tetragonal NiCu<sub>6</sub>Al (space group No. 123) by SG4 -> density of states within about 0.4 eV of the Fermi level 0.383 states/eV per atom
SrMg5Pd2 (space group Immm), (010) surface, 4.1 Å film by PBEsol -> work function 3.10 eV
chalcopyrite GaAlAs<sub>2</sub>, Ga<sub>Al</sub><sup>0</sup> defect, 40-atom supercell, elemental reference states by r2SCAN+D4 (remark: doubtful: it includes the strain energy of another functional's geometry) -> formation energy 0.33 eV
tetragonal FePt<sub>4</sub>Ni<sub>4</sub> (space group No. 139) by MACE-MPA-0 (machine-learned potential) -> formation energy -0.14 eV per atom
stannite copper cobalt tin selenide, Bi<sub>Sn</sub> defect, sublattice concentration 1/4 by PBEsol -> calculated gap between filled and empty levels 0.000 eV
lapieite (CuNiSbS<sub>3</sub>), (010) surface, d<sub>slab</sub> = 7.4 Å by r2SCAN+SOC -> electron affinity 5.21 eV
Mg5RhCu (space group C2/m) by HSE06 -> volume 19.2 Å³ per atom
(001)-oriented orthorhombic Ba<sub>2</sub>AuSe surface (space group No. 59), d<sub>slab</sub> = 9.4 Å by LDA -> density of states within about 0.2 eV of the Fermi level 0.920 states/eV per atom
tetragonal CsKPdH<sub>4</sub> (space group No. 119) by HSE06 -> lattice constant a 6.204 Å, lattice constant c 8.204 Å
monoclinic Ge<sub>2</sub>SbSe<sub>3</sub> (space group No. 11) by rVV10 -> volume 27.3 Å³ per atom
Hf5Si4 (space group P41212), Sn substituting for Si (site 1 of 2), 1 in 16 by r2SCAN -> lattice constant a 7.074 Å, lattice constant c 12.91 Å, mean distance from the doped site to its 9 nearest neighbours 2.849 Å, change in volume per atom 1.636 %
rhombohedral CaZn<sub>2</sub>TeO<sub>6</sub> (space group No. 146) by HSE06 -> formation energy -1.73 eV per atom
(110)-oriented tetragonal RuPt<sub>4</sub>Pd surface (space group No. 123), d<sub>slab</sub> = 5.8 Å by optB88-vdW -> work function 5.69 eV
NiAs-type scandium monotelluride by r2SCAN+rVV10 -> density of states within about 0.4 eV of the Fermi level 0.731 states/eV per atom
(0001)-oriented hexagonal SnGe surface (space group No. 194), d<sub>slab</sub> = 14.1 Å, hydrogen termination by r2SCAN+D3(BJ) -> calculated band gap 0.18 eV
Fe11Ni2Co2Pt (space group P4/mmm), middle pair by PBEsol -> shortest distance between the two Ni atoms 4.013 Å